Task: estimate the r²SCAN result for a neutral Rh vacancy in Rh2MnAl (space group Fm-3m) (Rh-rich).
Answer: unrelaxed formation energy 2.16 eV and change of net moment 0.0 μB